Calculations on RbBaI₃ [Pnma, #62] (temperature: 250) with Boltzmann equation in PET-MAD, on a structure that the potential relaxed and DFT didn't yield a coherence fraction κ_C/κ_L at 250 K (MLIP, BTE) of 25 %, a relative weight of the four-phonon channel in the scattering of phonons that carry heat, from MLIP-based Boltzmann transport at 250 K of 13 % and a phonon MFP at 50% of cumulative κ_L at 250 K from the Boltzmann transport equation with an MLIP of 6.7 nm.